DFT results

Formula  Symmetry  Functional  Shear modulus [GPa]  Elastic modulus (E) [GPa]
tetragonal Ga1 Mg8  I4/mmm  DFT (r2SCAN)  24  61
trigonal Hf1 Se1 Te1  P3m1  r²SCAN+rVV10  22  53
Ba4GeP4  P-43n  r²SCAN+rVV10  23  59
LiTbSb2  P4/nmm  DFT (r2SCAN)  34  84
alumotantite (aluminium tantalate)  -  DFT (r2SCAN)  143  363
tetragonal Cd3 Pd5  I4/mmm  r²SCAN+rVV10  44  120
rhombohedral Bi2 Pb1 Se4  R-3m  r²SCAN+rVV10  22  56
rhombohedral Er2 Se1 Te1  R3m  r²SCAN+rVV10  47  118
Sr2GeSe4  Ama2  DFT (r2SCAN)  16  41
monoclinic Ba1 Ga2 O9 P2  C2  r²SCAN+U  37  95
cubic Ba1 Ge1 Pd1  P213  DFT (r2SCAN)  21  58
SmPd2Ga3  P6/mmm  DFT (r2SCAN)  59  153